First-principles data

| Formula | Space group | System | Theory | Remark | Result |
|---|---|---|---|---|---|
| Ca6Pd5 | C2/m | - | SOGGA | - | D(E) averaged from about 0.4 eV below to about 0.4 eV above EF 0.391 states/eV per atom |
| Ca3Ag2 | P4/mbm, no. 127 | (100)-oriented surface, 16.0 Å thick film | HSE12s+SOC | doubtful: it includes the strain energy of another functional's geometry | surface energy per unit area 0.63 J/m2 |
| TaPt2 | Cmcm, no. 63 | (001)-oriented surface, 7.1 Å thick film | HSE | - | D(E) averaged from about 0.2 eV below to about 0.2 eV above EF 0.423 states/eV per atom |
| Ca2GeP2 | Cmc21 | (100) surface, 3.8 Å film | r²SCAN | - | electron affinity 1.70 eV |
| Hf3CuGa3 | C2/m, no. 12 | - | HSE | - | D(E) averaged from about 0.4 eV below to about 0.4 eV above EF 0.442 states/eV per atom |
| Fe3C-type Pt3Si | - | (001)-oriented surface, 13.8 Å thick film | HSE | - | calculated band-gap energy 0.00 eV |
| MgZn3Si2O8 | Imm2 | Au substituting for Mg, 1 in 4 | HSE | - | substitution energy 7.97 eV |
| AgIn2Sn2 | I4mm, no. 107 | (100)-oriented surface, 13.0 Å thick film | HISS | - | D(E) averaged from about 0.2 eV below to about 0.2 eV above EF 0.383 states/eV per atom |
| Ta2Ni5 | Ibam, no. 72 | (110)-oriented surface, 11.0 Å thick film | HSE | - | work function φ 4.52 eV |
| Mg2Nb2O7 | C2/m, no. 12 | - | vdW-DF-C09 | - | calculated min. direct gap 3.580 eV |
| LiIrBi2O6 | R3 | Pb substituting for Bi (site 1 of 2), 1 in 8 | r²SCAN | - | lattice constant a 5.604 Å; c lattice constant 13.91 Å; average distance from the dopant site to its 6 nearest neighbors 2.379 Å; per-atom volume change ΔV/V0 -0.079 % |
| LiZrPdAl | F-43m | Mg substituting for Li, 1 in 8 | optB88-vdW | doubtful: it includes the strain energy of another functional's geometry | substitution energy 0.92 eV |
| Sc2RuBi | P4/mmm, no. 123 | (110)-oriented surface, 9.2 Å thick film | HSE | - | work function φ 4.05 eV |
| MnFe2Co4Pd2 | P3m1, no. 156 | - | LDA | doubtful: it includes the strain energy of another functional's geometry | ΔEf 0.14 eV atom⁻¹ |
| Co3Si | Fm-3m, no. 225 | Al_{Si}, 1 out of 8 | GGA-PBEsol | - | D(E) averaged from about 0.4 eV below to about 0.4 eV above EF 1.260 states/eV per atom; near-EF spin polarization -64.28 %; total spin magnetic moment of the cell 29.3 μB; highest spin moment of any atom 1.506 μB |
| Na4SiCN4 | C2/m, no. 12 | - | AM05 | doubtful: it includes the strain energy of another functional's geometry | ΔEf -0.23 eV atom⁻¹ |
| SrCd2 | Imma, no. 74 | (110)-oriented surface, 4.3 Å thick film | GGA-PBEsol | - | calculated band-gap energy 0.00 eV |
| t-LaVO4 | - | Ir_{V}, 1 out of 6 | r²SCAN | - | lattice constant a 7.475 Å; c lattice constant 6.609 Å; average distance from the dopant site to its 4 nearest neighbors 1.855 Å; per-atom volume change ΔV/V0 1.272 % |
| Rh3Sn4 | R-3m, no. 166 | (10-11)-oriented surface, 7.0 Å thick film | r²SCAN | - | calculated band-gap energy 0.00 eV |
| La2Cu2Ga | P4/mbm, no. 127 | (101)-oriented surface, 5.2 Å thick film | WC | doubtful: it includes the strain energy of another functional's geometry | surface energy per unit area 1.24 J/m2 |
| K2H6CoP2O8 | C2/m, no. 12 | - | r2SCAN+rVV10 | - | calculated largest energy gap near the Fermi level 1.768 eV; calculated ε(lowest unoccupied) − ε(highest occupied) 1.768 eV |
| TlHgInCl6 | P312, no. 149 | - | SOGGA11 | doubtful: it relaxed to a cell whose proportions differ from the given one's by over 8% | electron band mass 1.24 m_0 |
| SnSiGe2 | P1, no. 1 | - | WC | - | calculated ε(lowest unoccupied) − ε(highest occupied) 0.089 eV |
| CrIr3 | Pm-3m, no. 221 | - | GGA-PBEsol | - | average volume per atom 13.5 Å³ per atom |